Calculations on the reaction TiCl4 → TiCl3* + Cl* (dissociative adsorption) on bare Nb(110) (1.23 nm² cell) with RPBE//r²SCAN+rVV10 (remark: not checked against measurements; a structure isn't fully relaxed; its electronic state is in doubt) yield a reaction energy relative to the separated reactants of -2.01 eV. With r²SCAN+rVV10, we obtain for the etch step *ZrF4 + HCl(g) → *ZrF4-Cl + H (on 1 O), where Cl is shared with Zr (HCl splitting its H-Cl bond) on fluorinated monoclinic ZrO2(-111), with 18.0 F per nm² (at a site with one Zr that starts bonded to O at 1.97, O at 1.99, O at 2.24, F at 2.02, F at 2.07, F at 2.16 and F at 2.36 Å, 1.33 nm² cell) (remark: the saddle may be that of another motion; the surface is metastable, as it has a lower form) a Zr-Cl distance at the transition state (a bond that the reaction forms) of 2.46 Å and a chlorine–hydrogen separation in the transition state for the bond that breaks of 2.45 angstrom. With r²SCAN+rVV10, we obtain for Ti-site-substituted SrTiO3 in the perovskite structure (6 Sn per 8 f.u.) (single quasirandom supercell with P21 symmetry at zero stress, pseudocubic axes a, b, c from shortest to longest) (remark: this method missed its lab check; omits the quantum motion that keeps real SrTiO3 non-polar) a fractional soft-mode contribution to ε_ion along b of 0.16 and a relative weight of the soft mode in the phonon part of the permittivity (E ∥ c) of 0.19. With DFT-PBEsol, we obtain for (Zn, Ta) co-doped CaTiO3 perovskite (1 Zn and 2 Ta on Ti sites per 8 f.u.) (lowest-energy configuration found, zero stress, space group P1) (remark: not checked against measurements) a minimum Γ-point optical phonon wavenumber (40-atom cell, without LO/TO splitting) of 68 1/cm and a highest optical phonon frequency at q = 0 (40-atom cell, no non-analytical correction) of 821 1/cm. With DFT (r2SCAN), we obtain for N_As substitutional defect at a 30° Shockley partial with B core in BAs (space group F-43m, #216) (Burgers vector 1/6⟨112⟩, line along ⟨110⟩, glide plane (111), core structure: glide set, with its core atoms paired along the line, one defect per 13.5 Å of line) (remark: this method missed its lab check in Si) a binding energy to the dislocation (positive = attractive) at a Fermi level 0.11 eV above the VBM of 0.73 eV and a binding energy to the dislocation (positive = attractive) at a Fermi level 0.7 eV above the VBM of 0.73 eV. With r²SCAN on HSE06 geometries, we obtain for substitutional Zn neighboring substitutional Bi in diamond cubic Si (space group Fd-3m, #227) (charge 0, spin 1/2, about Cs symmetry, nucleus: Si with 1 Zn at 2.33 Å and 3 Si at 2.33 to 2.35 Å, 4.03 Å from the atom with the most spin, mean of 2 alike) (remark: probably depends on the cell's size) a net spin within the atom's Voronoi cell of 0.036 electrons. With DFT (r2SCAN), we obtain for interstitial F at the P core of the 90° Shockley partial in InP (space group F-43m) (Burgers vector 1/6⟨112⟩, line along ⟨110⟩, glide plane (111), core structure: glide set, with the double-period reconstruction, one defect per 16.7 Å of line) a nearest-neighbour distance of F in the bulk, charge state -1 of 2.41 angstrom and a net charge on the fluorine atom from Löwdin population analysis, for the bulk defect with total charge -1 of -0.54 e. Calculations on P on the Ni site at the (111) twin boundary in MnP-type NiSi (lowest-energy site, one solute atom per 1.14 nm²) with DFT (r2SCAN) yield a r_min(P–Ni) measured from the solute of 2.24 angstrom, a r_min(P–Si) measured from the solute of 2.36 angstrom, a Bader charge of the P solute of -0.97 e and a V_Voronoi of the P solute of 13.9 Å^3. Calculations on ferroelectric orthorhombic (Pca2_1) Hf0.5Zr0.5O2(001) sandwiched between short-circuited W(001) electrodes (8-cation-layer monodomain ordered-alloy film, abrupt interfaces, body-centered cubic tungsten strained to match, cubic fluorite as the polarization reference) with RPBE on r²SCAN+rVV10 geometries (remark: not checked against measurements; the electrode is strained by up to 5.2%) yield an electric field in the film perpendicular to the interfaces (positive in the polarisation direction) of 1.7 MV/cm. Calculations on gaseous SiCl3(NHMe) (name: trichloro(methylamino)silane) with binary-encounter-Bethe (BEB) theory on G0W0 levels//ωB97X-D3(BJ) (remark: not checked against measurements) yield a rate coefficient for ionization by electron impact (Maxwell–Boltzmann distribution, k_BT_e = 2 eV) of 3e-16 m³/s, a rate coefficient for ionization by electron impact (Maxwell–Boltzmann distribution, k_BT_e = 3 eV) of 2.9e-15 m³/s, a rate coefficient for ionization by electron impact (Maxwell–Boltzmann distribution, k_BT_e = 5 eV) of 2.2e-14 m³/s and a rate coefficient for ionization by electron impact (Maxwell–Boltzmann distribution, k_BT_e = 10 eV) of 1.2e-13 m³/s. Calculations on Mg-site Ru in MgAl2O4 spinel with DFT (r2SCAN) (remark: the spin is unsure) yield a Ru local moment for q = -2 (PAW sphere) of 1.77 μ_B. With r²SCAN+rVV10, we obtain for the band of the skeletal bend at C bonded to Mo and O (mixed with the skeletal bend at Mo bonded to five C and O; skeletal bend at O bonded to C and Hf; the 4th highest in wavenumber of 4 such; one mode per cell) at the reacting site after the step Mo(CO)6 → Mo(CO)5* + CO on HfO2(-111) (monoclinic, hydroxylated, terminal OH 2.3/nm², bridging OH 2.3/nm²) (cell area 1.3 nm²) (remark: not checked against measurements; the product may have lower forms) an infrared band strength per cell for out-of-plane polarisation of 0.1 km/mol.